First-principles data

At the DFT (r2SCAN) level, the (001) surface of CaV2O6 (space group I4/mmm) shows a valence band maximum below the vacuum level of 8.18 eV.

At the DFT (r2SCAN) level, the CsBaSb (0001) surface (space group P6₃/mmc) shows a valence band maximum below the vacuum level of 2.36 eV.

According to r2SCAN+U, the La₇Mo₇O₃₀ (112̄0) surface (space group R3̄) has a valence band maximum below the vacuum level of 5.10 eV.

According to r2SCAN+rVV10, the (10-10) surface of Te4S (space group P3221) has a valence band maximum below the vacuum level of 5.07 eV.

At the r2SCAN+rVV10 level, the CuGaTeSe (010) surface (space group Cc) shows a valence band maximum below the vacuum level of 5.09 eV.

At the DFT (r2SCAN) level, the PbGeF₆ (112̄0) surface (space group R3̄) shows a valence band maximum below the vacuum level of 9.71 eV.

At the DFT (r2SCAN) level, the ordered In₀.₅Al₀.₅F₃ (011̄2) surface (space group R3̄) shows a valence band maximum below the vacuum level of 9.56 eV.

At the DFT (r2SCAN) level, the (010) surface of LiBiO2 (space group Pmn21) shows a valence band maximum below the vacuum level of 4.61 eV.

According to r2SCAN+rVV10, the selenious anhydride (110) surface (space group Pna2₁) has a valence band maximum below the vacuum level of 7.34 eV.

According to r2SCAN+rVV10, the AgMoOF₅ (001) surface (space group P1̄) has a valence band maximum below the vacuum level of 7.77 eV.

According to DFT (r2SCAN), the RuSb₂Te (010) surface (space group P2₁/c) has a valence band maximum below the vacuum level of 4.75 eV.

According to r2SCAN+rVV10, the MgCuSb (001) surface (space group I4̄c2) has a valence band maximum below the vacuum level of 4.18 eV.

At the DFT (r2SCAN) level, the LuBi₃O₆ (112̄0) surface (space group R3̄) shows a valence band maximum below the vacuum level of 4.74 eV.

At the DFT (r2SCAN) level, the NdCrOS₂ (201̄) surface (space group C2/m) (remark: 4f levels left out) shows a valence band maximum below the vacuum level of 4.71 eV.

According to r2SCAN+rVV10, the SmHgW₂O₈ (011) surface (space group P1̄) (remark: 4f levels left out) has a valence band maximum below the vacuum level of 7.74 eV.

According to DFT-PBEsol, the (0001) surface of TlAu3S2 (space group P-3m1) has a valence band maximum below the vacuum level of 4.72 eV.

At the DFT (r2SCAN) level, the K₄ZnSeS₂ (001) surface (space group P1̄) shows a valence band maximum below the vacuum level of 3.53 eV.

At the r2SCAN+rVV10 level, the (112) surface of Tb2CoGeO6 (space group P21/c) (remark: 4f levels left out) shows a valence band maximum below the vacuum level of 5.12 eV.

At the r2SCAN+U level, the calcite-type iron(III) borate (101̄4) surface shows a valence band maximum below the vacuum level of 7.28 eV.

At the DFT (r2SCAN) level, the Ca₆Sn₂NCl (111) surface (space group Fm3̄m) shows a valence band maximum below the vacuum level of 3.51 eV.

At the DFT (r2SCAN) level, the Cs₄SnO₄ (021) surface (space group C2/c) shows a valence band maximum below the vacuum level of 3.02 eV.

At the DFT (r2SCAN) level, the Y₂MgCS₂ (011̄2) surface (space group P3̄m1) shows a valence band maximum below the vacuum level of 4.09 eV.

According to r2SCAN+rVV10, the AgScP₂S₆ (0001) surface (space group P3̄1c) has a valence band maximum below the vacuum level of 6.39 eV.

According to DFT (r2SCAN), the (001) surface of Tl4SrTe3 (space group I4/mcm) has a valence band maximum below the vacuum level of 4.62 eV.